Relaxed structures from a DFT study of Ge at the coincidence interface of Mo(110) with O-terminated α-quartz SiO2(0001)

They can include metastable forms and reference structures, such as a clean host or a free molecule. Learned potentials proposed many of the starting structures, and made any amorphous part.

A periodic cell (GeMo101O72Si30), relaxed in r2SCAN with the first 35 atoms held:
204
Lattice="-5.4572 7.7176 0 -11.8239 -5.1451 0 0.0711 -0.8247 23.7967" pbc="T T T"
Mo -11.497 -1.322 0.016
Mo -6.066 6.372 0.036
Mo -10.755 -3.882 0.142
Mo -14.227 -1.244 0.085
Mo -3.311 -1.147 0.101
Mo -9.755 1.146 0.109
Mo -10.728 4.047 0.104
Mo -8.928 -1.288 0.152
Mo -15.163 1.236 0.177
Mo -4.249 1.394 0.173
Mo -5.194 3.97 0.153
Si -12.531 -2.792 21.05
Si -7.523 -2.19 21.165
Si -2.848 -1.933 21.163
Si -14.877 1.474 21.179
Si -10.098 1.715 21.177
Si -5.642 1.717 21.191
O -11.284 -2.181 21.86
O -13.486 1.748 22.001
O -7.02 1.66 22.048
O -8.462 -3.113 22.134
O -4.182 -2.129 22.053
O -1.855 1.932 22.136
O -6.837 -1.115 22.19
O -10.925 0.724 22.181
O -9.459 2.805 22.216
O -1.784 -1.354 22.317
O -4.506 1.902 22.337
O -16.039 1.476 22.351
Mo -13.236 3.101 23.634
Mo -7.103 0.399 23.694
Mo -1.542 0.508 23.728
Mo -12.432 0.595 23.664
Mo -7.851 2.904 23.659
Mo -5.852 -2.061 23.792
Mo -11.583 2.622 2.143
Mo -11.58 -5.106 2.207
Mo -9.72 -2.567 2.224
Mo -13.32 0.017 2.227
Mo -10.664 0.046 2.243
Mo -7.887 -0.004 2.246
Mo -5.203 0.037 2.207
Mo -14.245 2.588 2.199
Mo -8.793 2.592 2.157
Mo -6.12 2.617 2.204
Mo -3.34 2.596 2.224
Mo -9.714 5.158 2.216
Mo -7.019 5.18 2.21
Mo -12.467 -2.542 2.252
Mo -7.017 -2.51 2.251
Mo -2.427 0.028 2.282
Mo -4.252 5.175 2.263
Mo -9.737 1.325 4.44
Mo -10.621 3.878 4.436
Mo -7.911 3.883 4.448
Mo -10.623 -3.838 4.467
Mo -14.271 -1.251 4.475
Mo -11.537 -1.274 4.471
Mo -6.079 -1.274 4.451
Mo -3.367 -1.258 4.465
Mo -8.826 -1.244 4.463
Mo -15.18 1.319 4.453
Mo -12.448 1.318 4.459
Mo -7.003 1.314 4.451
Mo -4.276 1.314 4.471
Mo -1.544 1.313 4.457
Mo -13.349 3.881 4.453
Mo -5.185 3.879 4.465
Mo -6.081 6.445 4.474
Mo -11.534 -5.11 6.672
Mo -9.711 -2.552 6.685
Mo -12.448 -2.541 6.655
Mo -6.995 -2.547 6.681
Mo -13.367 0.024 6.67
Mo -10.631 0.037 6.676
Mo -7.904 0.021 6.674
Mo -5.177 0.034 6.684
Mo -2.441 0.02 6.675
Mo -14.274 2.598 6.691
Mo -11.547 2.604 6.696
Mo -8.817 2.608 6.685
Mo -6.092 2.605 6.69
Mo -3.364 2.603 6.683
Mo -9.723 5.162 6.69
Mo -6.996 5.171 6.693
Mo -4.261 5.169 6.701
Mo -10.614 -3.802 8.899
Mo -14.283 -1.279 8.92
Mo -6.071 -1.292 8.916
Mo -3.372 -1.27 8.92
Mo -11.521 -1.21 8.895
Mo -8.846 -1.225 8.92
Mo -15.178 1.314 8.934
Mo -12.447 1.315 8.886
Mo -9.707 1.324 8.925
Mo -7.016 1.341 8.908
Mo -4.229 1.275 8.902
Mo -1.556 1.281 8.888
Mo -6.086 6.462 8.884
Mo -13.376 3.885 8.974
Mo -10.625 3.873 8.954
Mo -7.92 3.902 8.96
Mo -5.164 3.895 8.96
Ge -12.462 -2.521 10.925
Mo -11.536 2.466 10.947
Mo -7.001 5.334 10.944
Mo -11.505 -5.045 11.037
Mo -7.871 -0.026 10.983
Mo -5.208 0.059 10.964
Mo -7.096 -2.387 11.13
Mo -13.388 0.017 11.077
Mo -5.987 2.429 11.066
Mo -4.294 5.172 11.144
Mo -9.659 -2.511 11.229
Mo -2.249 0.135 11.23
Mo -14.244 2.608 11.151
Mo -3.455 2.586 11.218
Mo -8.805 2.743 11.248
Mo -10.827 -0.059 11.28
Mo -9.775 4.998 11.258
O -4.046 -0.813 12.477
O -10.136 -4.178 12.578
O -14.762 -0.883 12.586
O -8.983 0.799 12.556
O -12.712 2.825 12.658
O -7.217 2.843 12.729
O -5.814 5.043 12.663
O -5.843 -2.749 12.832
O -10.193 -1.367 12.926
O -0.609 0.006 12.908
O -2.957 1.391 12.88
O -12.499 0.161 12.978
Si -3.688 0.21 13.717
Si -11.91 3.748 13.731
Si -6.482 3.962 13.663
Si -11.142 -4.766 13.797
Si -13.599 -0.708 13.783
Si -9.308 -0.279 13.759
O -12.997 -2.113 14.266
O -15.724 1.727 14.357
O -7.994 -0.906 14.465
O -10.738 2.939 14.507
O -5.313 3.247 14.51
O -4.968 0.667 14.585
O -2.67 -0.516 14.722
O -7.526 4.636 14.68
O -7.512 -3.448 14.838
O -10.173 0.411 14.923
O -11.492 -3.928 15.134
O -14.215 -0.127 15.155
Si -5.41 1.95 15.463
Si -12.495 -2.764 15.648
Si -7.792 -2.054 15.6
Si -10.529 1.804 15.646
Si -8.083 5.841 15.58
Si -15.231 0.996 15.698
O -4.102 -2.311 16.041
O -6.911 1.722 15.983
O -4.692 5.509 16.441
O -9.117 -2.188 16.48
O -11.877 1.595 16.48
O -1.907 1.852 16.548
O -11.677 -1.752 16.609
O -6.57 -1.714 16.58
O -9.352 2.205 16.674
O -4.481 2.23 16.731
O -14.443 1.938 16.752
O -7.186 6.148 16.877
Si -5.129 -1.972 17.232
Si -7.88 1.915 17.257
Si -10.335 -1.911 17.492
Si -3.099 2.335 17.534
Si -5.727 6.069 17.548
Si -13.043 1.823 17.557
O -4.69 -0.606 17.959
O -11.592 -5.362 18.05
O -14.739 -1.304 18.08
O -7.794 0.571 18.155
O -7.447 3.174 18.171
O -10.557 4.522 18.285
O -10.104 -0.561 18.356
O -12.789 3.199 18.372
O -10.419 -3.127 18.531
O -13.06 0.598 18.607
O -3.219 1.379 18.825
O -5.806 5.113 18.833
Si -10.958 -4.462 19.221
Si -8.781 -0.169 19.207
Si -13.911 -0.594 19.276
Si -4.067 0.086 19.267
Si -11.525 3.673 19.265
Si -6.695 3.903 19.397
O -12.974 -1.703 19.949
O -8.188 -1.515 19.859
O -10.845 2.366 19.906
O -2.998 -0.872 19.981
O -15.195 2.563 20.03
O -5.659 2.944 20.156
O -12.134 -4.152 20.276
O -5.275 0.419 20.295
O -14.856 0.031 20.436
O -8.99 0.812 20.45
O -6.402 -3.141 20.535
O -7.769 4.422 20.487

A periodic cell (GeMo100O72Si30), relaxed in r2SCAN with the first 35 atoms held:
203
Lattice="-5.4572 7.7176 0 -11.8239 -5.1451 0 0.0711 -0.8247 23.7967" pbc="T T T"
Mo -11.497 -1.322 0.016
Mo -6.066 6.372 0.036
Mo -10.755 -3.882 0.142
Mo -14.227 -1.244 0.085
Mo -3.311 -1.147 0.101
Mo -9.755 1.146 0.109
Mo -10.728 4.047 0.104
Mo -8.928 -1.288 0.152
Mo -15.163 1.236 0.177
Mo -4.249 1.394 0.173
Mo -5.194 3.97 0.153
Si -12.531 -2.792 21.05
Si -7.523 -2.19 21.165
Si -2.848 -1.933 21.163
Si -14.877 1.474 21.179
Si -10.098 1.715 21.177
Si -5.642 1.717 21.191
O -11.284 -2.181 21.86
O -13.486 1.748 22.001
O -7.02 1.66 22.048
O -8.462 -3.113 22.134
O -4.182 -2.129 22.053
O -1.855 1.932 22.136
O -6.837 -1.115 22.19
O -10.925 0.724 22.181
O -9.459 2.805 22.216
O -1.784 -1.354 22.317
O -4.506 1.902 22.337
O -16.039 1.476 22.351
Mo -13.236 3.101 23.634
Mo -7.103 0.399 23.694
Mo -1.542 0.508 23.728
Mo -12.432 0.595 23.664
Mo -7.851 2.904 23.659
Mo -5.852 -2.061 23.792
Mo -11.583 2.618 2.139
Mo -11.579 -5.108 2.211
Mo -9.722 -2.569 2.225
Mo -7.015 -2.513 2.25
Mo -13.32 0.014 2.231
Mo -10.664 0.042 2.243
Mo -7.883 -0.007 2.245
Mo -5.196 0.036 2.21
Mo -14.245 2.585 2.199
Mo -8.79 2.589 2.157
Mo -6.114 2.616 2.204
Mo -3.336 2.593 2.227
Mo -9.709 5.157 2.212
Mo -7.016 5.18 2.213
Mo -12.467 -2.547 2.254
Mo -2.423 0.028 2.285
Mo -4.25 5.174 2.265
Mo -6.07 -1.281 4.448
Mo -9.733 1.316 4.428
Mo -13.351 3.879 4.446
Mo -10.617 3.874 4.435
Mo -7.903 3.882 4.443
Mo -10.626 -3.842 4.477
Mo -14.264 -1.261 4.484
Mo -11.538 -1.282 4.475
Mo -8.822 -1.252 4.46
Mo -3.36 -1.262 4.469
Mo -15.18 1.314 4.465
Mo -12.445 1.313 4.458
Mo -6.996 1.308 4.451
Mo -4.268 1.307 4.478
Mo -1.541 1.306 4.469
Mo -5.175 3.872 4.471
Mo -6.075 6.441 4.48
Mo -7.883 0.009 6.65
Mo -11.542 -5.115 6.697
Mo -9.71 -2.562 6.683
Mo -6.992 -2.556 6.674
Mo -12.448 -2.549 6.702
Mo -13.362 0.013 6.674
Mo -10.634 0.01 6.666
Mo -5.16 0.025 6.689
Mo -2.427 0.021 6.706
Mo -14.267 2.587 6.694
Mo -11.55 2.598 6.668
Mo -8.806 2.604 6.658
Mo -6.082 2.604 6.682
Mo -3.348 2.597 6.715
Mo -9.713 5.162 6.686
Mo -6.988 5.17 6.695
Mo -4.247 5.16 6.706
Mo -9.673 1.347 8.805
Mo -10.628 -3.825 8.926
Mo -11.565 -1.307 8.884
Mo -8.823 -1.261 8.896
Mo -6.07 -1.309 8.923
Mo -15.174 1.298 8.903
Mo -12.433 1.296 8.885
Mo -6.992 1.331 8.886
Mo -4.222 1.262 8.91
Mo -10.615 3.886 8.941
Mo -6.083 6.446 8.9
Mo -14.269 -1.281 8.977
Mo -3.345 -1.272 8.952
Mo -1.527 1.308 9.034
Mo -13.398 3.882 8.95
Mo -7.929 3.899 8.954
Mo -5.165 3.903 8.954
Ge -10.651 0.08 10.844
Mo -11.467 2.55 10.927
Mo -11.483 -5.114 11.025
Mo -7.826 0.019 10.991
Mo -5.219 0 10.961
Mo -5.999 2.51 10.994
Mo -7.003 5.268 11.038
Mo -7.077 -2.471 11.141
Mo -14.257 2.555 11.122
Mo -2.26 0.094 11.198
Mo -13.368 0.202 11.177
Mo -8.94 2.45 11.23
Mo -3.548 2.529 11.22
Mo -4.25 5.208 11.153
Mo -9.63 -2.288 11.321
Mo -9.798 5.039 11.251
O -7.289 3.349 12.447
O -10.184 -4.102 12.467
O -14.763 -1.033 12.503
O -4.065 -0.821 12.486
O -12.74 3.103 12.526
O -0.618 0.183 12.835
O -8.572 0.857 12.762
O -5.697 5.249 12.778
O -5.784 -2.658 12.885
O -2.971 1.386 12.863
O -12.789 0.331 13.103
O -9.856 -1.557 13.169
Si -6.451 4.118 13.649
Si -3.688 0.203 13.714
Si -11.906 3.839 13.736
Si -11.136 -4.657 13.753
Si -13.756 -0.729 13.807
Si -9.136 -0.264 13.822
O -12.986 -2.053 14.266
O -15.685 1.847 14.313
O -5.388 3.139 14.338
O -10.79 2.928 14.467
O -4.953 0.629 14.617
O -7.86 -0.789 14.694
O -2.649 -0.529 14.697
O -7.517 -3.401 14.843
O -7.463 4.659 14.769
O -10.163 0.419 14.866
O -11.512 -3.886 15.121
O -14.516 -0.261 15.146
Si -5.448 1.939 15.419
Si -12.512 -2.724 15.645
Si -10.556 1.782 15.599
Si -8.114 5.866 15.613
Si -7.791 -2.05 15.692
Si -15.335 1.027 15.657
O -4.146 -2.307 16.017
O -6.938 1.748 15.965
O -4.867 5.628 16.341
O -11.911 1.542 16.422
O -9.158 -2.218 16.505
O -1.947 1.88 16.51
O -11.712 -1.741 16.646
O -9.392 2.208 16.644
O -14.472 1.873 16.735
O -4.515 2.319 16.663
O -6.61 -1.846 16.756
O -7.309 6.214 16.964
Si -7.919 1.917 17.233
Si -5.116 -2.031 17.278
Si -10.362 -1.906 17.516
Si -13.054 1.788 17.52
Si -3.142 2.365 17.492
Si -5.814 6.116 17.553
O -4.686 -0.651 17.98
O -11.623 -5.346 18.075
O -14.773 -1.288 18.077
O -7.821 0.565 18.122
O -7.482 3.162 18.167
O -12.767 3.174 18.315
O -10.476 4.456 18.322
O -10.124 -0.554 18.373
O -10.446 -3.113 18.568
O -13.064 0.586 18.596
O -3.266 1.386 18.767
O -5.819 5.096 18.791
Si -10.968 -4.459 19.242
Si -8.789 -0.16 19.203
Si -13.921 -0.6 19.269
Si -4.069 0.085 19.264
Si -11.527 3.645 19.25
Si -6.71 3.894 19.378
O -12.991 -1.721 19.936
O -8.206 -1.498 19.877
O -10.897 2.336 19.93
O -2.985 -0.84 20.003
O -15.193 2.561 20.028
O -5.674 2.942 20.15
O -12.136 -4.169 20.308
O -5.276 0.421 20.293
O -14.853 0.029 20.439
O -8.977 0.845 20.432
O -6.424 -3.139 20.497
O -7.773 4.431 20.472

A periodic cell (GeMo100O72Si30), relaxed in r2SCAN with the first 35 atoms held:
203
Lattice="-5.4572 7.7176 0 -11.8239 -5.1451 0 0.0711 -0.8247 23.7967" pbc="T T T"
Mo -11.497 -1.322 0.016
Mo -6.066 6.372 0.036
Mo -10.755 -3.882 0.142
Mo -14.227 -1.244 0.085
Mo -3.311 -1.147 0.101
Mo -9.755 1.146 0.109
Mo -10.728 4.047 0.104
Mo -8.928 -1.288 0.152
Mo -15.163 1.236 0.177
Mo -4.249 1.394 0.173
Mo -5.194 3.97 0.153
Si -12.531 -2.792 21.05
Si -7.523 -2.19 21.165
Si -2.848 -1.933 21.163
Si -14.877 1.474 21.179
Si -10.098 1.715 21.177
Si -5.642 1.717 21.191
O -11.284 -2.181 21.86
O -13.486 1.748 22.001
O -7.02 1.66 22.048
O -8.462 -3.113 22.134
O -4.182 -2.129 22.053
O -1.855 1.932 22.136
O -6.837 -1.115 22.19
O -10.925 0.724 22.181
O -9.459 2.805 22.216
O -1.784 -1.354 22.317
O -4.506 1.902 22.337
O -16.039 1.476 22.351
Mo -13.236 3.101 23.634
Mo -7.103 0.399 23.694
Mo -1.542 0.508 23.728
Mo -12.432 0.595 23.664
Mo -7.851 2.904 23.659
Mo -5.852 -2.061 23.792
Mo -11.589 2.619 2.145
Mo -11.583 -5.105 2.209
Mo -9.727 -2.565 2.226
Mo -7.026 -2.511 2.25
Mo -13.325 0.016 2.231
Mo -10.67 0.044 2.244
Mo -7.896 -0.004 2.249
Mo -5.209 0.036 2.205
Mo -14.252 2.587 2.2
Mo -8.8 2.591 2.153
Mo -6.125 2.617 2.203
Mo -3.342 2.595 2.223
Mo -9.718 5.159 2.215
Mo -7.022 5.181 2.207
Mo -12.47 -2.54 2.254
Mo -2.429 0.03 2.279
Mo -4.256 5.176 2.263
Mo -6.091 -1.274 4.447
Mo -9.748 1.323 4.444
Mo -7.015 1.316 4.447
Mo -10.634 3.874 4.431
Mo -7.922 3.882 4.447
Mo -10.636 -3.835 4.476
Mo -11.546 -1.272 4.479
Mo -3.377 -1.257 4.455
Mo -14.275 -1.25 4.482
Mo -8.841 -1.241 4.468
Mo -15.187 1.317 4.462
Mo -12.458 1.319 4.463
Mo -4.283 1.316 4.467
Mo -1.549 1.316 4.458
Mo -13.364 3.883 4.459
Mo -5.19 3.876 4.459
Mo -6.091 6.444 4.473
Mo -11.548 -5.105 6.67
Mo -9.738 -2.554 6.711
Mo -7.014 -2.556 6.674
Mo -12.455 -2.537 6.693
Mo -13.372 0.017 6.689
Mo -10.659 0.032 6.704
Mo -7.924 0.016 6.673
Mo -5.199 0.035 6.661
Mo -2.444 0.032 6.666
Mo -14.295 2.6 6.697
Mo -11.565 2.597 6.698
Mo -8.832 2.599 6.683
Mo -6.104 2.605 6.685
Mo -3.376 2.606 6.679
Mo -9.748 5.154 6.666
Mo -7.001 5.165 6.671
Mo -4.281 5.173 6.705
Mo -3.422 -1.321 8.825
Mo -1.509 1.377 8.849
Mo -14.293 -1.264 8.937
Mo -6.102 -1.297 8.894
Mo -8.873 -1.226 8.914
Mo -15.201 1.321 8.904
Mo -12.477 1.316 8.9
Mo -9.721 1.312 8.931
Mo -7.018 1.336 8.904
Mo -4.248 1.291 8.861
Mo -10.649 3.855 8.947
Mo -6.11 6.468 8.886
Mo -10.64 -3.812 8.963
Mo -11.569 -1.25 9.038
Mo -13.403 3.872 8.965
Mo -7.944 3.897 8.962
Mo -5.163 3.885 8.953
Ge -2.411 0.022 10.769
Mo -7.044 5.297 10.935
Mo -7.879 0.01 10.967
Mo -5.225 0.006 10.963
Mo -5.979 2.443 11.045
Mo -11.539 2.469 10.967
Mo -11.563 -5.193 11.126
Mo -7.13 -2.415 11.087
Mo -13.46 0.064 11.056
Mo -4.309 5.217 11.138
Mo -9.597 -2.473 11.236
Mo -10.825 -0.019 11.22
Mo -14.304 2.573 11.17
Mo -3.5 2.38 11.299
Mo -8.815 2.78 11.255
Mo -9.788 5.047 11.271
O -14.7 -0.977 12.491
O -10.086 -4.021 12.569
O -4.339 -0.83 12.61
O -8.946 0.819 12.559
O -5.806 4.962 12.642
O -12.768 2.717 12.684
O -7.231 2.81 12.713
O -5.941 -2.846 12.777
O -10.188 -1.344 12.874
O -12.461 0.006 12.856
O -0.431 0.04 12.989
O -3.211 1.568 13.102
Si -13.572 -0.805 13.724
Si -9.308 -0.268 13.735
Si -3.763 0.201 13.744
Si -11.996 3.693 13.734
Si -6.482 3.903 13.667
Si -10.983 -4.657 13.844
O -12.933 -2.168 14.256
O -15.485 1.87 14.348
O -8.009 -0.913 14.451
O -10.805 2.935 14.532
O -5.322 3.162 14.494
O -2.642 -0.569 14.613
O -7.514 4.587 14.684
O -7.593 -3.46 14.824
O -4.966 0.557 14.786
O -10.194 0.41 14.889
O -14.197 -0.158 15.064
O -11.395 -3.897 15.215
Si -5.409 1.915 15.515
Si -8.067 5.837 15.531
Si -7.81 -2.053 15.594
Si -10.546 1.786 15.646
Si -12.478 -2.777 15.672
Si -15.157 0.998 15.655
O -4.079 -2.303 16.031
O -6.925 1.733 16.015
O -4.686 5.558 16.317
O -9.128 -2.138 16.494
O -11.868 1.53 16.503
O -1.921 1.849 16.537
O -6.563 -1.75 16.553
O -11.707 -1.734 16.643
O -9.37 2.195 16.667
O -14.408 1.857 16.798
O -4.506 2.3 16.781
O -7.166 6.169 16.824
Si -5.115 -1.961 17.209
Si -7.906 1.904 17.271
Si -10.353 -1.902 17.507
Si -3.098 2.353 17.538
Si -5.703 6.057 17.477
Si -13.009 1.796 17.595
O -4.698 -0.59 17.946
O -11.575 -5.399 18.056
O -14.702 -1.282 18.069
O -7.824 0.546 18.151
O -7.501 3.147 18.212
O -10.54 4.546 18.286
O -10.138 -0.568 18.398
O -12.759 3.2 18.36
O -10.42 -3.146 18.515
O -13.019 0.61 18.685
O -5.776 5.049 18.726
O -3.214 1.389 18.828
Si -10.958 -4.476 19.215
Si -8.798 -0.179 19.22
Si -13.903 -0.589 19.292
Si -4.07 0.093 19.258
Si -11.503 3.689 19.259
Si -6.682 3.897 19.377
O -8.199 -1.525 19.863
O -10.821 2.382 19.902
O -12.979 -1.707 19.958
O -3.011 -0.871 19.981
O -15.191 2.565 20.033
O -5.651 2.947 20.158
O -12.131 -4.151 20.271
O -5.278 0.423 20.29
O -14.867 0.026 20.444
O -6.399 -3.137 20.535
O -8.988 0.803 20.465
O -7.727 4.447 20.483

A periodic cell (GeMo100O72Si30), relaxed in r2SCAN with the first 35 atoms held:
203
Lattice="-5.4572 7.7176 0 -11.8239 -5.1451 0 0.0711 -0.8247 23.7967" pbc="T T T"
Mo -11.497 -1.322 0.016
Mo -6.066 6.372 0.036
Mo -10.755 -3.882 0.142
Mo -14.227 -1.244 0.085
Mo -3.311 -1.147 0.101
Mo -9.755 1.146 0.109
Mo -10.728 4.047 0.104
Mo -8.928 -1.288 0.152
Mo -15.163 1.236 0.177
Mo -4.249 1.394 0.173
Mo -5.194 3.97 0.153
Si -12.531 -2.792 21.05
Si -7.523 -2.19 21.165
Si -2.848 -1.933 21.163
Si -14.877 1.474 21.179
Si -10.098 1.715 21.177
Si -5.642 1.717 21.191
O -11.284 -2.181 21.86
O -13.486 1.748 22.001
O -7.02 1.66 22.048
O -8.462 -3.113 22.134
O -4.182 -2.129 22.053
O -1.855 1.932 22.136
O -6.837 -1.115 22.19
O -10.925 0.724 22.181
O -9.459 2.805 22.216
O -1.784 -1.354 22.317
O -4.506 1.902 22.337
O -16.039 1.476 22.351
Mo -13.236 3.101 23.634
Mo -7.103 0.399 23.694
Mo -1.542 0.508 23.728
Mo -12.432 0.595 23.664
Mo -7.851 2.904 23.659
Mo -5.852 -2.061 23.792
Mo -11.594 2.614 2.146
Mo -11.586 -5.11 2.212
Mo -9.732 -2.57 2.231
Mo -13.326 0.009 2.236
Mo -10.674 0.042 2.244
Mo -5.208 0.033 2.206
Mo -14.255 2.582 2.204
Mo -8.801 2.588 2.157
Mo -6.126 2.611 2.203
Mo -3.342 2.59 2.227
Mo -9.722 5.153 2.215
Mo -7.023 5.177 2.21
Mo -12.473 -2.548 2.261
Mo -7.027 -2.516 2.251
Mo -7.899 -0.01 2.251
Mo -2.431 0.023 2.285
Mo -4.256 5.17 2.267
Mo -6.097 -1.283 4.45
Mo -9.758 1.31 4.446
Mo -7.017 1.305 4.446
Mo -10.637 3.869 4.438
Mo -7.929 3.868 4.441
Mo -10.641 -3.846 4.484
Mo -14.278 -1.263 4.49
Mo -11.553 -1.29 4.494
Mo -8.847 -1.25 4.464
Mo -3.377 -1.269 4.461
Mo -15.192 1.308 4.467
Mo -12.462 1.307 4.47
Mo -4.282 1.301 4.473
Mo -1.551 1.305 4.468
Mo -13.372 3.873 4.464
Mo -5.193 3.866 4.466
Mo -6.094 6.435 4.481
Mo -11.557 -5.12 6.689
Mo -12.471 -2.562 6.714
Mo -9.743 -2.571 6.714
Mo -7.024 -2.568 6.675
Mo -13.385 -0.003 6.704
Mo -10.669 0.013 6.707
Mo -7.936 0 6.674
Mo -5.201 0.015 6.67
Mo -2.449 0.015 6.693
Mo -14.294 2.586 6.698
Mo -11.578 2.585 6.696
Mo -8.841 2.589 6.675
Mo -6.114 2.589 6.673
Mo -3.364 2.576 6.701
Mo -9.747 5.148 6.682
Mo -4.275 5.148 6.703
Mo -7.013 5.153 6.681
Mo -14.298 -1.306 8.95
Mo -6.112 -1.304 8.895
Mo -3.407 -1.289 8.901
Mo -8.885 -1.242 8.912
Mo -15.212 1.289 8.919
Mo -12.489 1.293 8.899
Mo -9.746 1.295 8.926
Mo -7.036 1.315 8.892
Mo -4.263 1.266 8.867
Mo -10.651 3.856 8.942
Mo -7.953 3.878 8.94
Mo -5.193 3.863 8.932
Mo -6.106 6.417 8.866
Mo -10.627 -3.811 8.967
Mo -11.584 -1.279 9.046
Mo -1.534 1.288 9.023
Mo -13.406 3.86 8.981
Ge -11.516 -5.197 10.926
Mo -5.231 0.027 10.94
Mo -11.554 2.454 10.94
Mo -7.033 5.284 10.948
Mo -7.919 -0.011 10.962
Mo -2.467 -0.032 11.048
Mo -5.992 2.41 11.044
Mo -7.129 -2.39 11.101
Mo -13.452 0.075 11.062
Mo -4.311 5.094 11.114
Mo -10.838 -0.027 11.222
Mo -3.533 2.548 11.204
Mo -9.579 -2.507 11.302
Mo -14.295 2.606 11.251
Mo -8.809 2.777 11.269
Mo -9.796 4.947 11.283
O -14.696 -0.999 12.518
O -4.138 -0.845 12.507
O -8.927 0.832 12.578
O -12.156 -4.85 12.668
O -12.701 2.741 12.68
O -7.187 2.87 12.709
O -5.83 5.109 12.689
O -9.766 -3.917 12.817
O -5.887 -2.795 12.798
O -2.906 1.323 12.764
O -10.213 -1.311 12.869
O -12.466 0.028 12.876
Si -10.948 -4.62 13.722
Si -13.572 -0.785 13.739
Si -9.304 -0.265 13.739
Si -3.624 0.185 13.678
Si -11.918 3.71 13.731
Si -6.448 3.972 13.662
O -13.003 -2.172 14.279
O -15.688 1.754 14.271
O -8.014 -0.944 14.44
O -10.719 2.934 14.5
O -5.261 3.227 14.463
O -2.547 -0.573 14.603
O -4.832 0.672 14.624
O -7.483 4.575 14.734
O -7.491 -3.476 14.855
O -10.176 0.402 14.91
O -11.45 -3.946 15.117
O -14.19 -0.111 15.062
Si -5.344 1.956 15.455
Si -7.781 -2.07 15.59
Si -15.199 1.023 15.613
Si -10.496 1.801 15.639
Si -8.028 5.842 15.556
Si -12.464 -2.809 15.653
O -4.064 -2.25 16.018
O -6.843 1.698 15.975
O -4.654 5.54 16.379
O -9.092 -2.201 16.493
O -6.544 -1.701 16.543
O -11.826 1.597 16.499
O -11.659 -1.77 16.599
O -1.873 1.812 16.567
O -9.293 2.197 16.634
O -14.397 1.94 16.684
O -4.444 2.28 16.732
O -7.145 6.184 16.855
Si -5.108 -1.956 17.208
Si -7.829 1.902 17.237
Si -10.319 -1.911 17.49
Si -13.025 1.832 17.536
Si -3.063 2.335 17.538
Si -5.679 6.075 17.51
O -11.543 -5.368 18.047
O -4.687 -0.598 17.96
O -14.691 -1.301 18.066
O -7.772 0.562 18.148
O -7.415 3.162 18.156
O -10.092 -0.551 18.338
O -10.547 4.522 18.25
O -12.784 3.211 18.354
O -10.411 -3.113 18.544
O -13.059 0.621 18.602
O -3.218 1.389 18.833
O -5.767 5.095 18.78
Si -10.946 -4.455 19.224
Si -8.773 -0.162 19.199
Si -11.516 3.685 19.246
Si -13.894 -0.581 19.273
Si -4.067 0.094 19.269
Si -6.67 3.909 19.376
O -8.202 -1.508 19.87
O -10.848 2.382 19.912
O -12.963 -1.686 19.96
O -3.001 -0.86 19.992
O -15.188 2.579 20.045
O -5.652 2.952 20.164
O -12.138 -4.148 20.264
O -5.281 0.422 20.291
O -14.855 0.038 20.424
O -8.989 0.828 20.434
O -6.397 -3.118 20.509
O -7.75 4.443 20.458
